Nb(Ni) in fcc Ni (1 in 27) was studied in MACE-MPA-0 (machine-learned potential), where its substitution energy equals -0.77 eV.

Sc(Ba) in orthorhombic ordered Ba₀.₅Ca₀.₅O in No. 62 (1 in 8) was studied in HSE06 hybrid DFT, where its substitution energy equals 0.80 eV.

Sn(Hf) in trigonal Hf₂TiCN₂ in No. 164 (1 in 8) was studied in DFT (PBEsol), where its substitution energy equals 6.13 eV.

Fe(Co) (site 1 of 3) in monoclinic TiRu₂IrCo₄ in No. 12 (1 in 16) was studied in r2SCAN meta-GGA (remark: doubtful: the cells may be in different spin or electronic states, so their differences needn't come from the stated change), where its substitution energy equals -3.19 eV.

Ta substituting for Ti in ScHfTi2Sb2 in I4mm (1 in 10) was studied in SevenNet-l3i5 (machine-learned potential), where its substitution energy equals 0.68 eV.

Within DFT-LDA, Ge(Ga) (site 2 of 4) in monoclinic ordered Ga₀.₈Al₀.₂P₀.₆Sb₀.₄ in No. 8 (1 in 12) (remark: doubtful: it includes the strain energy of another functional's geometry) is found to have a substitution energy of 1.30 eV.

Within r2SCAN meta-GGA, Pt(Al) in chalcopyrite CuAlTe₂ (1 in 10) (remark: doubtful) is found to have a substitution energy of 1.88 eV.

Within DFT (PBEsol), Ag substituting for Al in Pt3Al in P4/mbm (1 in 8) (remark: doubtful) is found to have a substitution energy of 3.44 eV.

Within r²SCAN+rVV10, Fe(Pd) (13-fold site) in hexagonal Pd₆Sn₂Te in No. 189 (1 in 18) (remark: doubtful: it includes the strain energy of another functional's geometry) is found to have a substitution energy of 1.54 eV.

C(Ge) (next to 2 Ge and 2 Sn) in monoclinic Sn₅Ge₅Si₂ in No. 6 (1 in 10) was studied in HSE06 hybrid DFT (remark: doubtful: it includes the strain energy of another functional's geometry), where its substitution energy equals 3.56 eV.

Nb substituting for W in a sheet of WMoSSe3 (1 in 6) was studied in DFT (PBEsol), where its substitution energy equals -0.65 eV.

W(Nb) in rhombohedral Hf₃NbMo₂N₆ in No. 146 (1 in 4) was studied in PET-OMat-S (machine-learned potential), where its substitution energy equals 1.30 eV.